Calculated properties

Al3GaPAs3 (space group #38) by r2SCAN meta-GGA (remark: without LO-TO splitting) -> highest phonon wavenumber at q = 0 (without LO–TO splitting) 410 cm⁻¹
Si3C2 (space group #8), under biaxial strain of -0.8% in the (001) plane by MEAM (force field) (remark: doubtful: it relaxed to a cell whose proportions differ from the given one's by over 8%; without LO-TO splitting) -> highest phonon wavenumber at q = 0 (without LO–TO splitting) 1461 cm⁻¹
Al3GaN4 (space group #6) by PET-OMAD-S (machine-learned potential) (remark: without LO-TO splitting) -> highest phonon wavenumber at q = 0 (without LO–TO splitting) 717 cm⁻¹
Sc4As3Te (space group #65) by DFT (PBEsol) (remark: without LO-TO splitting) -> highest phonon wavenumber at q = 0 (without LO–TO splitting) 279 cm⁻¹
GaInPSb (space group #25) by r2SCAN meta-GGA (remark: without LO-TO splitting) -> highest phonon wavenumber at q = 0 (without LO–TO splitting) 318 cm⁻¹
Fe2LaC2 (space group #139), under biaxial strain of +4.5% in the (001) plane by DFT (PBEsol) (remark: without LO-TO splitting) -> highest phonon wavenumber at q = 0 (without LO–TO splitting) 577 cm⁻¹
GaSiP (space group #160) by DFT (PBEsol) (remark: without LO-TO splitting) -> highest phonon wavenumber at q = 0 (without LO–TO splitting) 501 cm⁻¹
Zn2Li2RbCsO4 (space group #21), uniaxially strained by -2% along [001] by r2SCAN+D3(BJ)-ATM (remark: without LO-TO splitting) -> highest phonon wavenumber at q = 0 (without LO–TO splitting) 579 cm⁻¹
RbNaI2O6 (space group Pm) by SevenNet-0 (machine-learned potential) (remark: without LO-TO splitting) -> highest phonon wavenumber at q = 0 (without LO–TO splitting) 779 cm⁻¹
SiGe7 (space group #115), uniaxially strained by -3% along [110] by DFT (PBEsol) (remark: without LO-TO splitting) -> highest phonon wavenumber at q = 0 (without LO–TO splitting) 389 cm⁻¹
Ga2Cu2STe3 (space group #5), shear strain of +1.8% between the [100] and [010] directions by HSE06 hybrid DFT (remark: without LO-TO splitting) -> highest phonon wavenumber at q = 0 (without LO–TO splitting) 312 cm⁻¹
SbAl3P4 (space group P3m1) by DFT (PBEsol) (remark: without LO-TO splitting) -> highest phonon wavenumber at q = 0 (without LO–TO splitting) 443 cm⁻¹
TiHfZr2 (space group Cmmm) by DFT (PBEsol) (remark: without LO-TO splitting) -> highest phonon wavenumber at q = 0 (without LO–TO splitting) 184 cm⁻¹
PbSiCSn (space group #156) by r2SCAN meta-GGA (remark: without LO-TO splitting) -> highest phonon wavenumber at q = 0 (without LO–TO splitting) 819 cm⁻¹
Ga5PAs3Sb (space group Imm2) by PET-MAD-S 1.6+D3(BJ) (machine-learned potential) (remark: without LO-TO splitting) -> highest phonon wavenumber at q = 0 (without LO–TO splitting) 350 cm⁻¹
CuCd2GaTe4 (space group I-4) by DFT (PBEsol) (remark: without LO-TO splitting) -> highest phonon wavenumber at q = 0 (without LO–TO splitting) 204 cm⁻¹
Nb2B (space group R3m), on the lattice of Zr2B by DFT (PBEsol) (remark: without LO-TO splitting) -> highest phonon wavenumber at q = 0 (without LO–TO splitting) 656 cm⁻¹
La2ZnNiO6 (space group R-3) by DFT (PBEsol) (remark: without LO-TO splitting) -> highest phonon wavenumber at q = 0 (without LO–TO splitting) 646 cm⁻¹
PdIr (space group #123) by vdW-DF (remark: without LO-TO splitting) -> highest phonon wavenumber at q = 0 (without LO–TO splitting) 186 cm⁻¹
VSb2 (space group I4/mcm), -2% biaxial strain in the (110) plane by DFT (PBEsol) (remark: without LO-TO splitting) -> highest phonon wavenumber at q = 0 (without LO–TO splitting) 269 cm⁻¹
Hf2Pb3O7 (space group #139) by HSE06 hybrid DFT (remark: without LO-TO splitting) -> highest phonon wavenumber at q = 0 (without LO–TO splitting) 721 cm⁻¹
TiHfPb2O6 (space group #44), under an applied pressure of 8 GPa by DFT (PBEsol) (remark: without LO-TO splitting) -> highest phonon wavenumber at q = 0 (without LO–TO splitting) 845 cm⁻¹
Au5La (space group #191) by optB88-vdW (remark: without LO-TO splitting) -> highest phonon wavenumber at q = 0 (without LO–TO splitting) 205 cm⁻¹
PdPtNb2 (space group #139) by PET-OMat-S (machine-learned potential) (remark: without LO-TO splitting) -> highest phonon wavenumber at q = 0 (without LO–TO splitting) 228 cm⁻¹
ZnTlF3 (space group #221) by r2SCAN meta-GGA (remark: without LO-TO splitting) -> highest phonon wavenumber at q = 0 (without LO–TO splitting) 359 cm⁻¹
RhRuMo4W2 (space group #47) by DFT (PBEsol) (remark: without LO-TO splitting) -> highest phonon wavenumber at q = 0 (without LO–TO splitting) 275 cm⁻¹
Ir2LaCa (space group #225) by SevenNet-0 (machine-learned potential) (remark: without LO-TO splitting) -> highest phonon wavenumber at q = 0 (without LO–TO splitting) 186 cm⁻¹
Mo2TiNb (space group #44) by DFT (PBEsol) (remark: without LO-TO splitting) -> highest phonon wavenumber at q = 0 (without LO–TO splitting) 267 cm⁻¹
SnGaAuS4 (space group #82), constrained to the AgGaSnS4 lattice by DFT (PBEsol) (remark: without LO-TO splitting) -> highest phonon wavenumber at q = 0 (without LO–TO splitting) 340 cm⁻¹
AlGaIn6P8 (space group #160) by r2SCAN meta-GGA (remark: without LO-TO splitting) -> highest phonon wavenumber at q = 0 (without LO–TO splitting) 445 cm⁻¹
PbHgMg2 (space group #225) by PET-MAD-S 1.6 (machine-learned potential) (remark: without LO-TO splitting) -> highest phonon wavenumber at q = 0 (without LO–TO splitting) 152 cm⁻¹
Ga5ZnZr2 (space group #65) by r2SCAN meta-GGA (remark: without LO-TO splitting) -> highest phonon wavenumber at q = 0 (without LO–TO splitting) 252 cm⁻¹